Calculated properties

GaN(10-10), with one F on each top Ga and one H on each top N, after replacing 2.0 N per nm² by 3 F each, reaction N(surface) + 3 HF(g) → 3 F(surface) + NH3(g), 0.99 nm² cell / RPBE//r²SCAN+rVV10 (remark: not checked against measurements; a rebuilt layer, which a real surface needn't reach) / average reaction energy from zero to this coverage: -0.62 eV / ΔEr averaged over the coverage interval starting at 1.0 nm⁻² and ending at this coverage: -0.94 eV
SiH3* on Si-terminated PtSi(011) (b < a < c) at a preadsorbed F coverage of 5.7 nm⁻², 1.58 nm² cell / rev-vdW-DF2 (remark: the surface itself rearranges; an adsorbed state may be short-lived; the layer has a lower arrangement that the search missed) / net Bader charge of the adsorbate: 0.41 e / adsorption-induced work function change: -0.12 eV / highest adsorbate normal-mode frequency (harmonic approximation): 2196 cm⁻¹
Re on Mo's site beside O on Te's site in free-standing monolayer 2H-MoTe2 / dielectric-dependent range-separated hybrid r²SCAN / maximum stable defect charge q_max: 1 e / lowest stable charge state: -1 e
(110) surface of diamond covered with hydrogen except at the reaction site, reaction H(g) + SiH2Cl* → SiH2* + HCl(g) (abstraction by a radical) at a surface C atom, a neighbouring C bears H, 1.07 nm² cell / r²SCAN+rVV10 / QTAIM (Bader) charge of the reacting Si atom at the transition state: 2.46 e / QTAIM (Bader) charge of the reacting Cl atom at the transition state: -0.58 e / QTAIM (Bader) charge of the reacting H atom at the transition state: 0.05 e
bixbyite In2O3 [Ia-3], Sn on In's site next to a vacancy of In, on the In site with 6 O neighbours at a mean 2.18 Å and the In site with 6 O neighbours at a mean 2.19 Å, net spin 1 μB at charge -1 and 0 μB at charge -2, in a metastable form at charge -2 / DD-r²SCAN + one-dimensional multiphonon theory with HSE06 coupling (remark: one charge is never the lowest (negative U); such values missed their lab check badly, and real capture can be far faster) / direct MPE electron capture cross section at 300 K (initial charge -1): 6.3e-17 cm²
surface obtained by adding 1.2 H atoms per nm² to bare Mo(110), recoil ejection of Mo from the surface, kick along the outward normal to the Mo atom, which has 10 Mo-Mo and 1 Mo-H bonds to the surface and lies 1.11 Å below the highest atom, 0.84 nm² cell at 0 K / r²SCAN molecular dynamics (remark: this method missed its lab check on differences between elements' cohesive energies; it passes close to another atom; from the kinematics of one elastic head-on hit from behind, so not a sputtering threshold) / He ion energy at which the maximum energy transfer equals the threshold recoil energy: 49.8 eV / Ne ion energy at which the maximum energy transfer equals the threshold recoil energy: 13.3 eV / Ar ion energy at which the maximum energy transfer equals the threshold recoil energy: 9.22 eV / Kr ion energy at which the maximum energy transfer equals the threshold recoil energy: 7.69 eV / Xe ion energy at which the maximum energy transfer equals the threshold recoil energy: 7.84 eV / incident e⁻ energy at the onset of ejection by direct momentum transfer: 266 keV
AlHCl at Al-terminated ZrAl3(110) (D0₂₃ phase) / rev-vdW-DF2 (remark: this method missed its lab check) / ΔEf vs. Al(s) and HCl(g): -1.86 eV
α-cristobalite SiO2(101) surface with 2.4 OSi(CH3)3 and 2.4 OH groups per nm², N atom (in a molecule with no bond to the surface; bonded to 2 C and Si; one of 3 alike) of intact adsorbed SiH(NMe2)3, coverage 0.61 per nm² / r²SCAN ΔSCF on r²SCAN+rVV10 geometries (remark: not checked against measurements; one of several forms of this termination) / N 1s CLS (ref.: N bonded to 2 C and Si in SiH(NMe2)3 gas): -0.28 eV / initial-state contribution to the N 1s core-level shift relative to N bonded to 2 C and Si in gas-phase SiH(NMe2)3: 0.41 eV / final-state effect in the N 1s core-level binding energy shift with respect to N coordinated to 2 C and Si in gas-phase 3DMAS: -0.69 eV
ordered Ga0.75Al0.25P [P-43m], substitutional Pd on the Al site (PdAl), an ordered alloy / r2SCAN (remark: the spin is unsure) / number of unpaired electrons in the +2 charge state: 1 / number of unpaired electrons in the -2 charge state: 1 / number of unpaired electrons in the -3 charge state: 0.0 / local magnetic moment on the Pd atom in charge state +2, within its PAW sphere: 0.22 Bohr magnetons / local magnetic moment on the Pd atom in charge state -2, within its PAW sphere: 0.35 Bohr magnetons
CuAu-I ordered In0.5Ga0.5As [P-4m2], complex formed by substitutional Sn on the In site and a H interstitial defect (Sn_In–H_i), In and Ga in alternate (001) planes (the real alloy is mostly random), charge 0, Cs symmetry, atom: the defect's H, with 1 Sn as neighbours / r2SCAN / highest single-atom vibrational wavenumber with all other atoms frozen: 1432 cm⁻¹ / second-highest vibrational wavenumber from the single-atom partial Hessian (all other atoms frozen): 745 cm⁻¹ / lowest vibrational wavenumber from the single-atom partial Hessian (all other atoms frozen): 653 cm⁻¹
hafnon (HfO4Si), complex formed by substitutional F on the O site and substitutional Ti on the Hf site (FO–TiHf), charge -1, spin 1, about Cs symmetry, nucleus: F with 1 Si at 1.65 Å and 1 Hf at 2.24 Å, part of the defect, 2.75 Å from the atom with the most spin / r²SCAN on HSE06 geometries (remark: in a test radical the isotropic part was over 25% off the all-electron value) / a_iso(¹⁹F): 181 MHz / ¹⁹F dipolar hyperfine coupling T (A∥ = A_iso + 2T): 11.1 MHz
second transition state in the aqueous cleavage of the Si-O bond of SiF3-OAl(OH)3⁻ (a cluster model of a silicate of Al) by HF with H3O⁺, 3 further explicit waters, etchant at 1 mol/L, its parts already together, associative path; at this point: H transfer / ωB97M-V/SMD//B3LYP-D4 / Wiberg bond index of the Si–O bond to the leaving group: 0.62 / charge of the central Si in Knizia's intrinsic atomic orbital scheme: 2.06 e / charge of the departing O atom in the intrinsic atomic orbital basis: -0.94 e
H-terminated Si(100)-(2×1) (one H per dimer atom), band of the symmetric N-C stretch of CH2 bonded to C and N (mixed with the antisymmetric Hf-N stretch of N bonded to two C and Hf; skeletal bend at N bonded to two C and Hf; the lower in wavenumber of 2 such; one mode per cell) at the reacting site after the step Si-H* + Hf(NEt2)4 → Si-Hf(NEt2)3* + HNEt2, 1.2 nm² cell / PBEsol (remark: the product may have lower forms) / mean bond distance of the stretching bonds: 1.448 Å
baddeleyite-type HfO2, complex formed by substitutional Si on the Hf site and substitutional W on the Hf site (SiHf–WHf), net spin 0 μB at charge +2 and 1 μB at charge +1 / HISS (remark: the host also self-traps holes; such barriers missed their lab check, and real ones can be far lower) / classical h⁺ capture barrier (CCD curve crossing, q_initial = +1): 1.79 eV / Marcus barrier height for hole trapping at the defect with charge +1: 1.59 eV
interstitial aluminum at the (11-21) twin boundary in TaN (WC structure type), one solute atom per 0.66 nm² / PBEsol (remark: not checked against measurements) / minimum segregation energy over all sites, referenced to an interstitial site in bulk TaN (negative = attractive): -5.91 eV
Ti5Si3-on-Ti5Si3(0001) thermal ALD (Si/Ti-terminated starting surface, TiF4 pulse then Si2H6 pulse), doses: 10 Pa for 2 s then 100 Pa for 10 s, with 5 s purges / a mean-field microkinetic model on r²SCAN+rVV10//rev-vdW-DF2 (worse than guessing on published processes) (remark: this model missed its lab check; some by-products' volatility is assumed; no growth of Ti5Si3, with solid TiF3 favoured; that may be false, as this functional puts deposition too far uphill) / net Si GPC at 100 °C: 0.00 atoms/nm² / net Ti GPC at 100 °C: 0.00 atoms/nm²